DFT results

Task: estimate the WC result for K3YLu2Te6 (C2/m) (remark: doubtful: it includes the strain energy of another functional's geometry).
Answer: energy of mixing from KLuTe2 and KYTe2 in the R-3m structure 0.441 meV/atom